Simulation summary

[rSCAN] HfZr₆In (P-6m2), neutral Ne in an interstitial position, pure-element reservoirs, 24-atom supercell (remark: doubtful: it includes the strain energy of another functional's geometry): E_f = 4.1 eV